{"compound": "Hg₈Zn₄Se₆Te₃S₃", "space_group": "Cm, monoclinic", "method": "r2SCAN", "ρ_calc [g/cc]": 7.055, "mean nearest-neighbour (NN) spacing [angstrom]": 2.542, "lattice parameter a [angstrom]": 42.97, "lattice parameter b [angstrom]": 4.270, "cell length c [angstrom]": 7.334, "β (conventional cell) [deg]": 99.53}
{"compound": "Zr₂Sn(001) surface", "space_group": "Pnma, orthorhombic", "system": "t_film = 18.2 Å", "method": "r²SCAN+SOC", "density of states N(E) averaged over approximately EF ± 0.2 eV [states/eV per atom]": 0.859}
{"compound": "Sn₃Ge₁₃", "space_group": "Cm, monoclinic", "system": "neutral V_{Sn} (site 3 of 3), 48-atom supercell", "method": "PBEsol", "remark": "doubtful: a label or description may not fit the structure that was computed", "density of states N(E) averaged over approximately EF ± 0.4 eV [states/eV per atom]": 0.165}
{"compound": "InGa₂AlAs₄", "space_group": "Pmm2, orthorhombic", "system": "Sn_{In}, substitution level 1/4", "method": "HSE06", "computed maximum gap around the Fermi energy [eV]": 0.944, "computed energy gap between occupied and unoccupied states [eV]": 0.000}
{"compound": "SrCa8Bi6", "space_group": "R-3", "system": "(0001) surface, 14.5 Å film", "method": "r2SCAN", "valence band maximum below the vacuum level [eV]": 3.48}
{"compound": "Zr₃InB", "space_group": "Pm3̄m, cubic", "method": "HSE06", "E_f [eV atom⁻¹]": -0.53}
{"compound": "TiZnIn₂", "space_group": "P4/mmm, tetragonal", "system": "Mn_{Ti}, doped with 12.5% manganese", "method": "PBEsol+DMFT", "maximum PM-phase persistent d-shell moment [Bohr magnetons]": 3.393, "max. d-shell μ_inst [Bohr magnetons]": 3.545}
{"compound": "V₅Al(100) surface", "space_group": "Cmmm, orthorhombic", "system": "t_film = 8.6 Å", "method": "MACE-MPA-0 (machine-learned potential)", "specific surface energy [J/m^2]": 2.30}
{"compound": "Sr₃Al₂P₄", "space_group": "C2/c, monoclinic", "system": "Ti_{Al}, doped with 25% titanium", "method": "r2SCAN", "computed maximum gap around the Fermi energy [eV]": 1.102, "computed energy gap between occupied and unoccupied states [eV]": 0.096}
{"compound": "BaNi₃Ga₂", "space_group": "P1̄, triclinic", "system": "Rb_{Ba}, substitution level 1/4", "method": "PBEsol", "substitution energy [eV]": 1.67}
{"compound": "Ru₂CoAl₃", "space_group": "Fmmm, orthorhombic", "system": "Ga_{Al} (next to 2 Co and 6 Ru), substitution level 1/12", "method": "r²SCAN+rVV10+SOC", "density of states N(E) averaged over approximately EF ± 0.4 eV [states/eV per atom]": 0.586}
{"compound": "CaIrGaAl(001) surface", "space_group": "C2/m, monoclinic", "system": "t_film = 21.3 Å", "method": "HSE06", "workfunction [eV]": 3.85}